Computed values

Q: What does r²SCAN give for Al<sub>3</sub>GaP<sub>3</sub>N (Pmm2, orthorhombic)?
A: The orientationally averaged effective hole mass (harmonic average) is 0.360 m₀.

Task: estimate the DFT-LDA result for MnHgCdMgO<sub>4</sub> (Cm, monoclinic) (on the lattice of MgCdHgZnO4).
Answer: computed VBM–CBM gap 0.00 eV

Task: estimate the HSE result for CaZnP (C2/m).
Answer: enthalpy of formation -0.84 eV atom⁻¹

Task: estimate the BEEF-vdW result for ZnRb<sub>2</sub>O<sub>2</sub> (Ibam, orthorhombic).
Answer: enthalpy of formation -1.31 eV atom⁻¹

Q: What does HSE give for PtS<sub>6</sub>F<sub>2</sub> (C2/m, monoclinic)?
A: The computed VBM–CBM gap is 2.58 eV.

Task: estimate the HSE result for Nb<sub>5</sub>TiN<sub>6</sub> (P-62m, hexagonal).
Answer: computed VBM–CBM gap 0.00 eV

Q: What does HSE give for Bi<sub>5</sub>In<sub>2</sub>Ga<sub>3</sub> (I-4m2, tetragonal)?
A: The computed VBM–CBM gap is 0.00 eV.

Task: estimate the GGA-PBEsol result for Ba<sub>5</sub>Te<sub>3</sub>SSe (Cm, monoclinic) (remark: without LO-TO splitting).
Answer: highest-frequency Γ mode without LO–TO splitting 165 cm-1